Within r2SCAN meta-GGA, an NbOI2-type monolayer of NbOBr2 (at -4% biaxial strain, relaxed from a polar start) (remark: the same calculation in r2SCAN+rVV10 missed its lab check; it has no polar well) is found to have a polar displacement of the metals along the metal-oxygen chain axis of 0.000 Å.

Within RPBE//r²SCAN+rVV10, the ligand transfer F* + BCl3 → Cl* + BFCl2, which hands Cl to a top Zr atom (originally bonded to 5 F and 3 O; already with 2 Cl in place of as many F) on F-terminated m-ZrO2(-111) (18.0 F nm⁻²) (surface unit cell of 1.33 nm²) (remark: not checked against measurements; the starting surface has a lower form; the surface is metastable, as it has a lower form) is found to have a reactant adsorption energy before reaction (negative means binding) of 0.37 eV.

The reaction O-GaEt2* + H2O → O-GaEt(OH)* + C2H6 (co-reactant's ligand exchange; following O-H* + GaEt3 → O-GaEt2* + C2H6; the grafted Ga is bonded to two O of the surface) on amorphous InGaZnO4 with a surface OH concentration of 6.9 per nm² (surface cell area 1.16 nm²) was studied in ωB97M-V//r²SCAN+rVV10 (remark: r2SCAN+rVV10 missed its lab check on barriers; a lower path may exist; one patch of a glass that a learned potential made), where its ΔE‡ measured from the infinitely separated reactants equals 0.62 eV and its Ea,rev (from adsorbed products) equals 1.75 eV.

Ge on As's site in zinc-blende InAs in F-43m (charge -1, no free-carrier scattering, 1e20 defects/cm³) was studied in r²SCAN + T-matrix and Boltzmann transport (remark: this method missed its lab check on dopants that give free carriers; the defect's scattering is probably a little low; the change in the bonds probably reaches beyond the atoms calculated; the host's gap nearly or wholly closes in this functional), where its reduction in lattice thermal conductivity at 300 K equals 11 % and its excess thermal resistivity at 300 K equals 5.0 m K/kW.

Within HSE06 hybrid DFT, interstitial hydrogen close to the interface between Al2O3 and GaN(0001) (amorphous Al2O3 side of interface 2, 4.6 Å in, GaN N face (000-1), bonds to 1 O when q = +1, to 1 Al when q = -1) (remark: one site in one model) is found to have a total spin magnetic moment (q = 0) of 1 μ_B, an atomic charge of H in the intrinsic atomic orbital basis, charge state 0 of 0.07 e and a highest Hirshfeld atomic spin density, on H, q = 0 of 0.48 μ_B.

Within PBE0-D3(BJ)/SMD//B3LYP-D4, HF-induced Si–O bond scission in Si(CH3)2(OH)–OH (low-k OSG cluster model) in water (3 extra explicit H2O, [etchant] = 1 M, associative pathway) (remark: this method missed its lab check; the change with temperature is unreliable) is found to have a log10(k_Eyring/s⁻¹) per bond at 80 °C with 1 mol/L etchant of -1.5.

the gas-phase dissociation MoOCl(OiPr)⁺ → MoOCl + OiPr⁺ (rearranged) was studied in ωB97M-V//ωB97X-D3(BJ) (remark: not checked against measurements), where its E_diss at 0 K equals 1.67 eV.

Within RPBE on r²SCAN+rVV10 geometries, one Ir atom on free-standing monolayer 1H-MoS2 with a vacancy of one Mo and three of its S neighbours (cut from the upper face) (remark: the same calculation in r2SCAN+rVV10 missed its lab check) is found to have a binding energy at the most stable site, relative to the free atom (positive = bound) of 7.19 eV and a ΔE_min (ref. adatom on pristine sheet) of -4.75 eV.

Within a collision-limit estimate on CCSD(T)//PBE0-D3(BJ), the gas-phase reaction ScCp2Me → ScCp2 + Me (remark: not checked against measurements) is found to have an upper bound on log10(k∞/s⁻¹) at 200 °C of -11.2, an upper bound on log10(k∞/s⁻¹) at 300 °C of -6.1 and an upper bound on log10(k∞/s⁻¹) at 400 °C of -2.5.

Mn on Ga's site next to interstitial H in wurtzite GaN in P63mc (charge 0, C3v symmetry, local vibrational mode: the highest of 3, mainly a stretch of N-H) was studied in RPBE at r²SCAN's lattice, where its harmonic frequency equals 3321 cm⁻¹.

Within B3LYP-D4/C-PCM, the third intermediate in the aqueous cleavage of the Ge-O bond of GeF3-OSiH3 (a cluster model of SiGe's oxide) by H2O2 (keeping its O-O bond) (3 further explicit waters, etchant at 1 mol/L, associative path; at this point: adduct) is found to have a r(Ge–O_leaving) of 2.010 Å.

Within DD-r²SCAN, N on the Si site in β-trisilicon tetranitride (M_tot = 0 μ_B at q = +1, M_tot = 1 μ_B at q = 0) (remark: a lower electronic state was found; such values missed their lab check) is found to have a Franck–Condon energy EFC in final charge state +1, from the ground-state geometry of initial charge state 0 of 1.11 eV, a Huang–Rhys S of the final charge state +1 after a vertical transition at the geometry of charge state 0 of 17, an effective mode energy in charge state +1, one-dimensional +1/0 configuration coordinate of 60 meV, a Franck–Condon energy EFC in final charge state 0, from the ground-state geometry of initial charge state +1 of 2.78 eV, a Huang–Rhys S of the final charge state 0 after a vertical transition at the geometry of charge state +1 of 68 and an effective mode energy in charge state 0, one-dimensional +1/0 configuration coordinate of 39 meV.